Calculated properties

- trigonal Rb3MoCl6 in P-31c: r2SCAN+U+rVV10 magnetisation 0.10 T
- orthorhombic YRuSi in Pnma: r2SCAN meta-GGA permittivity at 633 nm (ε1) 4.4, permittivity at 633 nm (ε2) 18
- orthorhombic LiSrTa2O6(OH) in Ama2: r2SCAN meta-GGA energy of formation -2.9 eV/atom
- orthorhombic VRu2Rh5 in Fmm2: r2SCAN meta-GGA volume 14 Å³/atom
- tetragonal Zr3Ru4Zn in P4/mmm: r2SCAN meta-GGA absorption of a small sphere in water (400 to 700 nm) 9.8 μm²/μm³, absorption of a small sphere in water (700 to 1350 nm) 5.5 μm²/μm³
- Ba2BiPaS6 in C2/m: r2SCAN+rVV10 hole mass (at 23° from the normal to the ab plane) 2.0 m_e, hole mass (along b) 2.9 m_e, hole mass (at 3° from [10−1]) 4.5 m_e
- monoclinic Sr3Au4Zn7 in C2/m: r2SCAN meta-GGA nearest neighbours (Zn–Zn) 2.50 Å, nearest neighbours (Au–Zn) 2.64 Å, nearest neighbours (Sr–Zn) 3.12 Å, nearest neighbours (Sr–Au) 3.18 Å
- HgMn(SeO4)2 in C2/m: r2SCAN+U field gradient Vzz (Mn) -2.43 ×10²¹ V/m², field gradient's asymmetry (Mn) 0.34, quadrupole coupling size (Mn) 19.4 MHz, highest NQR line (Mn) 5.70 MHz, field gradient Vzz (Se) 1.43 ×10²¹ V/m², field gradient's asymmetry (Se) 0.93